Calculated properties

hybrid DFT (HSE06) predicts that H in an interstitial position (H(i)) in ordered ZnTe0.5Se0.5 (space group P3m1) has a (+1/-1) defect level above the top of the valence band of 0.91 eV and a (+1/-1) defect level below the bottom of the conduction band of 0.59 eV. r2SCAN with HSE06 band edges gives a N-for-O substitution (N(O)) in ordered Ba0.25Sr0.75O (space group Cmmm) (crystallographic site 4i, (x, y, z) = (0, 0.26, 0)) a (+1/0) defect level above the top of the valence band of 0.89 eV, a donor ionization energy (+1/0) of 3.28 eV, an acceptor ionization energy (0/-1) of 2.37 eV and a (0/-1) defect level below the bottom of the conduction band of 1.79 eV. hybrid DFT (HSE06) predicts that S on Ga's site in hexagonal Ga2S3 (space group P61) (site 6a at 0.02 0.36 0.66) (remark: further charges may be stable) has a (+1/-1) defect level above the top of the valence band of 1.06 eV, a (+1/-1) defect level below the bottom of the conduction band of 1.87 eV, a (-1/-3) defect level above the top of the valence band of 2.03 eV and a (-1/-3) defect level below the bottom of the conduction band of 0.90 eV. r2SCAN with HSE06 band edges gives a Ta vacancy (V(Ta)) in monoclinic lanthanum orthotantalate an acceptor ionization energy (0/-1) of 1.74 eV, a (0/-1) defect level below the bottom of the conduction band of 3.29 eV, a (-1/-3) defect level above the top of the valence band of 2.11 eV, a (-1/-3) defect level below the bottom of the conduction band of 2.91 eV, a (-3/-5) defect level above the top of the valence band of 2.23 eV and a (-3/-5) defect level below the bottom of the conduction band of 2.79 eV. r2SCAN with HSE06 band edges predicts that P on Si's site in Ag2MgSiS4 (space group I-4) has a (+1/0) defect level above the top of the valence band of 2.18 eV, a donor ionization energy (+1/0) of 0.75 eV, an acceptor ionization energy (0/-1) of 2.21 eV and a (0/-1) defect level below the bottom of the conduction band of 0.72 eV. hybrid DFT (HSE06) predicts that a Nd-for-Mg substitution (Nd(Mg)) in Mg2GaSbN4 (space group Pmn2_1) (remark: 4f levels left out) has a (+1/0) defect level above the top of the valence band of 2.61 eV and a donor ionization energy (+1/0) of 0.03 eV. r2SCAN+rVV10 with HSE06 band edges predicts that a Sr interstitial (Sr(i)) in Sr2ZnP2 (space group Ibam) (remark: further charges may be stable) has a (+2/+1) defect level above the top of the valence band of 1.29 eV, a (+2/+1) defect level below the bottom of the conduction band of 0.11 eV, a (+1/0) defect level above the top of the valence band of 1.37 eV and a donor ionization energy (+1/0) of 0.03 eV. r2SCAN+rVV10 with HSE06 band edges gives an O-for-As substitution (O(As)) in ordered InAs0.5P0.5 (space group I-42d) a (+1/0) defect level above the top of the valence band of 0.81 eV and a donor ionization energy (+1/0) of 0.09 eV.